According to r2SCAN, the 24 Zn atoms in a-InGaZnO₄ cooled at a rate of 3 × 10¹² K/s (pristine structure from quench run 3) (remark: not checked against measurements; a learned potential made the glass) has an initial-state contribution to the zinc 1s binding-energy shift, averaged over the 18 atoms bonded to 4 O and referenced to the average of all zinc atoms of 0.06 eV and an initial-state contribution to the zinc 1s binding-energy shift, averaged over the 6 atoms bonded to 5 O and referenced to the average of all zinc atoms of -0.18 eV.